compound  symmetry  case  theory  remark  result
cubic perovskite rubidium zinc fluoride  Pm$\bar{3}$m  aluminum replacing zinc, 1 out of 8  PBEsol  doubtful  substitution energy -2.30 eV
A15 niobium-tin  Pm$\bar{3}$n  -  r2SCAN  doubtful: the average over energy may be far from the value at the Fermi level itself, and can even change the other way  density of states within about 0.4 eV of the Fermi energy 1.105 states/eV per atom
rhombohedral ZnHgS$_2$ (11$\bar{2}$0)  R3m  t$_{film}$ = 8.1 Å  Stillinger-Weber (force field)  -  surface energy σ 0.87 J m⁻²
cubic zirconium nitride (0 0 1)  -  t$_{film}$ = 9.1 Å  rVV10  doubtful: it includes the strain energy of another functional's geometry  surface energy σ 1.69 J m⁻²
rhombohedral SnSi$_7$  R3  -  PBE  -  cell length a 9.740 Å; length of lattice vector c 5.806 Å
Bi2Se2Te  -  neutral Te vacancy in a sheet, 35-atom cell  PBE  -  E$_{vac}$ − E$_{VBM}$ 5.11 eV
HfNbO4  P-4m2  -  PBEsol  -  mean atomic volume 10.5 Å³/atom
trigonal CoIrRu (11$\bar{2}$0)  P3m1  t$_{film}$ = 5.3 Å  LDA  -  density of states within about 0.2 eV of the Fermi energy 1.438 states/eV per atom; spin polarisation of the electronic states near the Fermi level -5.13 %; maximum atom-resolved spin moment 1.450 μ_B
GaAlSbBi  -  thin film exposing the (11$\bar{2}$0) face, thickness t ≈ 9 Å (ordered-cell indices), As substitution at the outermost Bi sites  HSE06@PBE  -  calculated VBM–CBM gap 1.14 eV
2H-aluminum nitride  -  zinc replacing aluminum, Zn doping level: 12.5%  PBEsol  -  cell length a 3.135 Å; length of lattice vector c 5.033 Å; average bond length at the dopant site (4 nearest neighbors) 1.991 Å; relative change in volume per atom 1.637 %
Y2Sc2Si3  P-6m2  (11-20) surface, 7.1 Å film  r2SCAN  -  surface energy σ 1.13 J m⁻²
hexagonal sodium phosphide  P6$_3$/mmc  germanium replacing phosphorus, 1 out of 6  PBEsol  -  substitution energy 1.75 eV
hexagonal WHfN$_2$  P$\bar{6}$m2  -  PBE  -  density of states within about 0.2 eV of the Fermi energy 0.174 states/eV per atom; mean Fermi velocity ⟨v$_F$⟩ 2.662 10⁵ m/s; Hill-averaged shear modulus G$_H$ 195.1 GPa; Hill Young's modulus E$_H$ 480.9 GPa; elastic stiffness coefficient c$_{11}$ 565.4 GPa; elastic stiffness coefficient c$_{12}$ 178.8 GPa
cubic SnCuMg  F$\bar{4}$3m  neutral magnesium-on-tin antisite defect, 24 atoms per supercell  PBEsol  -  mean outward displacement of first-shell atoms from the defect site 0.046 Å; largest displacement of a host atom 0.046 Å
orthorhombic hafnium titanate  P2$_1$2$_1$2  neutral hafnium vacancy defect, 24 atoms per supercell  PBEsol  -  mean outward displacement of first-shell atoms from the defect site 0.128 Å; largest displacement of a host atom 0.241 Å
tetragonal NiCoHfSi$_2$  I$\bar{4}$m2  neutral cobalt vacancy defect, supercell size: 25 atoms, reference: pure elements  PET-OMat-S (machine-learned potential)  -  E$_f$ 1.13 eV